harmonic transition-state theory on rev-vdW-DF2 run on reaction Ru(cymene)(chd)* → Ru(chd)* + cymene* on Ru(10-15) precovered with 5.9 O per nm², 1.69 nm² cell, chd: 1,3-cyclohexadiene, cymene: p-cymene (remark: this method missed its lab check on clean surfaces' barriers; the barrier may be far too high, as the path may not begin at the reactant's lowest pose; the layer rearranges into a higher form than its reference, and a lower one may exist; the search may have missed a lower arrangement of the layer; the path may rise further; only an estimate, as no saddle converged; may be too fast, as any rise to the separated fragments isn't counted) finished: base-10 logarithm of the reaction probability per incident gas molecule at 300 °C, if not blocked by the layer = 0.0
harmonic transition-state theory on RPBE//rev-vdW-DF2 run on decomposition of surface-bound (CH3)3CNH2 to surface-bound (CH3)3CNH and H on Mo(110) with 1.8 coadsorbed CH2CHCHCH2 per nm², in-plane cell area 1.12 nm² (remark: the layer has a lower arrangement that the search missed; any barrier to entering the layer is left out; may be too fast, as any rise to the separated fragments isn't counted) finished: base-10 logarithm of the reaction probability per incident gas molecule at 300 °C, if not blocked by the layer = -10.7
harmonic transition-state theory on RPBE//rev-vdW-DF2 run on the reaction Al(CH3)3* → Al(CH3)2* + CH3* on Rh(211) precovered with 1.7 hfac per nm², 1.78 nm² cell, hfac: hexafluoroacetylacetonate (remark: the layer has a lower arrangement that the search missed; the layer rearranges into a higher form than its reference, and a lower one may exist; the search may have missed a lower arrangement of the layer; may be too fast, as any rise to the separated fragments isn't counted) finished: base-10 logarithm of the reaction probability per incident gas molecule at 300 °C, if not blocked by the layer = -15.5
harmonic transition-state theory on optB88-vdW//rev-vdW-DF2 run on the reaction H2O* → OH* + H* on Ir(211) precovered with 1.6 (EtCp) per nm², 1.82 nm² cell (remark: the same calculation in rev-vdW-DF2 missed its lab check on clean surfaces' barriers; any barrier to entering the layer is left out) finished: base-10 logarithm of the reaction probability per incident gas molecule at 300 °C, if not blocked by the layer = -0.7
harmonic transition-state theory on RPBE//rev-vdW-DF2 run on the reaction Ni(acac)2* → Ni(acac)* + acac* on Ni/Si-terminated NiSi(111) precovered with 2.6 N(CH3)2 per nm², 1.54 nm² cell, acac: acetylacetonate (remark: the layer rearranges into a higher form than its reference, and a lower one may exist; a lower path may have been missed; any barrier to entering the layer is left out; may be too fast, as any rise to the separated fragments isn't counted; DFT didn't follow the whole path) finished: base-10 logarithm of the reaction probability per incident gas molecule at 300 °C, if not blocked by the layer = -27.3